According to r2SCAN, the hydrogen interstitial in europium gadolinium palladium phosphide (EuGdPd₂P₂) (P6₃/mmc) has a H–host binding energy for a single guest atom of -0.12 eV, a relaxation volume of one H interstitial of 3.3 Å³ and a Δμ_tot of the cell upon incorporation of a single H atom of 0.19 μB.
According to r2SCAN, the hydrogen interstitial in praseodymium nickel germanide (PrNi₂Ge₂) (I4/mmm) (remark: 4f moments left out) has a H–host binding energy for a single guest atom of -0.17 eV, a relaxation volume of one H interstitial of 2.8 Å³ and a Δμ_tot of the cell upon incorporation of a single H atom of 0.00 μB.